B-tantalum(V) oxide, C in an interstitial position (C_i) by HSE06 -> distance between C and its nearest neighbor O in the +4 charge state 1.27 Å, distance between C and its nearest neighbor O in the 0 charge state 1.24 Å, distance between C and its nearest neighbor O in the -2 charge state 1.48 Å
YAG (Y3Al5O12) (Ia-3d), C on Y's site by r2SCAN -> distance between C and its nearest neighbor O in the +1 charge state 1.29 Å, magnitude of the C displacement from its lattice site for defect charge +1 1.57 Å, distance between C and its nearest neighbor O in the 0 charge state 1.38 Å, magnitude of the C displacement from its lattice site for defect charge 0 1.30 Å, distance between C and its nearest neighbor O in the -1 charge state 1.40 Å, magnitude of the C displacement from its lattice site for defect charge -1 0.84 Å